DFT results

CdPbSe2 [R-3m, no. 166], neutral Cd vacancy defect, 28-atom host supercell, chemical potentials taken from the elemental phases; GGA-PBEsol; E_f: 1.8 eV